Computed values

MoVN₂ (space group Pmm2) by GGA-PBEsol => minimum optical phonon frequency ω_min at the Γ point (imaginary modes negative) 236.3 cm-1
dicesium trisulfide (space group Cmc2₁) by GGA-PBEsol => minimum optical phonon frequency ω_min at the Γ point (imaginary modes negative) 30.87 cm-1, average electronic part of the relative permittivity 4.086, mean long-wavelength refractive index 2.021
CaSrSn₂O₆ (space group Fm3̄m) by GGA-PBEsol => minimum optical phonon frequency ω_min at the Γ point (imaginary modes negative) -220.2 cm-1
Mg₈S₄Se₃Te (space group P3m1) by MACE-MPA-0 (machine-learned potential) => minimum optical phonon frequency ω_min at the Γ point (imaginary modes negative) 23.07 cm-1
orthorhombic NaTaO3 (space group Pnma), +1% uniaxial strain along [001] by GGA-PBE => minimum optical phonon frequency ω_min at the Γ point (imaginary modes negative) 18.74 cm-1, average electronic part of the relative permittivity 5.287, mean long-wavelength refractive index 2.299
IrCo₄Ni₂ (space group Cm) by PET-OMat-S (machine-learned potential) => minimum optical phonon frequency ω_min at the Γ point (imaginary modes negative) 107.5 cm-1
HfSnSSe₃ (space group P3m1), at p = 4.5 GPa by DFT-LDA => minimum optical phonon frequency ω_min at the Γ point (imaginary modes negative) 41.34 cm-1
Hf3SnO8 (space group Cmmm) by SevenNet-l3i5 (machine-learned potential) => minimum optical phonon frequency ω_min at the Γ point (imaginary modes negative) -244.1 cm-1
HfZrTi₂Si₄ (space group Pm) by SevenNet-l3i5 (machine-learned potential) => minimum optical phonon frequency ω_min at the Γ point (imaginary modes negative) 122.2 cm-1
scandium aluminate (space group R3c) by GGA-PBEsol => minimum optical phonon frequency ω_min at the Γ point (imaginary modes negative) 235.9 cm-1
Sn₃Se₂Te (space group I4/mmm), lattice parameters set to Pb₃Se₂Te values by PET-OMat-S (machine-learned potential) => minimum optical phonon frequency ω_min at the Γ point (imaginary modes negative) -73.59 cm-1
MnAuSb (space group P4/nmm) by MACE-MPA-0 (machine-learned potential) (remark: not the ground state) => minimum optical phonon frequency ω_min at the Γ point (imaginary modes negative) -43.30 cm-1
wurtzite aluminum antimonide, at p = 0.5 GPa by GGA-PBE => minimum optical phonon frequency ω_min at the Γ point (imaginary modes negative) 46.47 cm-1
SnGe₂O₆ (space group C2/c), -0.5% (001) biaxial strain by rigid-ion Morse (force field) => minimum optical phonon frequency ω_min at the Γ point (imaginary modes negative) 108.9 cm-1
titanium orthosilicate (space group C2) by SevenNet-0 (machine-learned potential) => minimum optical phonon frequency ω_min at the Γ point (imaginary modes negative) -29.89 cm-1
Hg₂Zn₂S₃Se (space group P3m1) by DFT-LDA => minimum optical phonon frequency ω_min at the Γ point (imaginary modes negative) 23.88 cm-1